DFT results

With r2SCAN, we obtain for tetragonal molybdenum tungsten oxide (MoWO6) [P4mm] (+2.25% biaxial strain in the (001) plane) a lattice constant a of 5.416 Å, a lattice constant c of 3.935 Å, a density of 5.407 g/cm³, a mean distance to the nearest neighbour of 1.834 Å, a shortest distance from O to its first shell of neighbours of 1.714 Å and a longest distance from O to its first shell of neighbours of 1.931 Å.
With LDA, we obtain for Si2GeSn [Pmm2] (+2% biaxial strain in the (001) plane) a lattice constant a of 4.104 Å, a lattice constant b of 4.130 Å, a lattice constant c of 5.635 Å, a density of 4.303 g/cm³, a mean distance to the nearest neighbour of 2.451 Å and a shortest distance from Si to its first shell of neighbours of 2.404 Å.
Calculations on tetragonal Mn-Fe-Pd compound MnFePd6 [P4/mmm] (+1.5% biaxial strain in the (001) plane) with PBEsol yield a lattice constant a of 5.507 Å, a lattice constant c of 3.764 Å, a density of 10.90 g/cm³, a mean distance to the nearest neighbour of 2.701 Å, a shortest distance from Mn to its first shell of neighbours of 2.723 Å and a longest distance from Mn to its first shell of neighbours of 2.754 Å.
Calculations on rhombohedral MnGeO3 [R3c] (-3.6% biaxial strain in the (0001) plane) with PBE yield a lattice constant a of 5.010 Å, a lattice constant c of 13.77 Å, a density of 5.844 g/cm³, a mean distance to the nearest neighbour of 1.915 Å, a shortest distance from O to its first shell of neighbours of 1.884 Å and a longest distance from O to its first shell of neighbours of 2.262 Å. When unstrained MnGeO3 (orthopyroxene, Pbca) is measured, the density is 4.777 g/cm³ (calculated from lattice constants, X-ray diffraction).
With r2SCAN, we obtain for LaOs4Sb12 [Im-3] a lattice constant a of 9.367 Å, a density of 9.540 g/cm³, a mean distance to the nearest neighbour of 2.689 Å, a shortest distance from Os to its first shell of neighbours of 2.638 Å and a longest distance from Os to its first shell of neighbours of 2.638 Å. Measurements on LaOs4Sb12 (Im-3) find a = 9.303 Å (filled skutterudite).
Calculations on CaSrTi2O6 [Pmm2] with PBE yield a lattice constant a of 3.879 Å, a lattice constant b of 7.755 Å, a lattice constant c of 4.078 Å, a density of 4.324 g/cm³ and a mean distance to the nearest neighbour of 2.013 Å.
With rev-vdW-DF2, we obtain for hexagonal niobium molybdenum telluride (NbMoTe4) [P-6m2] (+1.2% biaxial strain in the (0001) plane) a lattice constant a of 3.647 Å, a lattice constant c of 13.70 Å, a density of 7.357 g/cm³, a mean distance to the nearest neighbour of 2.775 Å, a shortest distance from Nb to its first shell of neighbours of 2.799 Å and a longest distance from Nb to its first shell of neighbours of 2.799 Å.
With rev-vdW-DF2, we obtain for hexagonal GaBS2 [P-6m2] a lattice constant a of 3.287 Å, a lattice constant c of 14.76 Å, a density of 3.479 g/cm³, a mean distance to the nearest neighbour of 2.081 Å, a shortest distance from S to its first shell of neighbours of 2.067 Å and a longest distance from S to its first shell of neighbours of 2.267 Å.